Q: What does PET-OMat-S (machine-learned potential) give for SnGeS2 (P4/mmm)?
A: The single-crystal elastic constant C44 is 15.50 GPa, the Poisson's ratio (Hill) is 0.274, the longitudinal wave speed cL in a polycrystal is 4.338 km s⁻¹, the polycrystalline transverse sound velocity is 2.421 km s⁻¹ and the Debye characteristic temperature from elastic data is 283.5 K.

Q: What does SevenNet-0 (machine-learned potential) give for SnSi7 (P-4m2) (on the lattice of GeSi7)?
A: The single-crystal elastic constant C44 is 46.18 GPa, the Poisson's ratio (Hill) is 0.326, the longitudinal wave speed cL in a polycrystal is 7.069 km s⁻¹, the polycrystalline transverse sound velocity is 3.591 km s⁻¹ and the Debye characteristic temperature from elastic data is 436.0 K.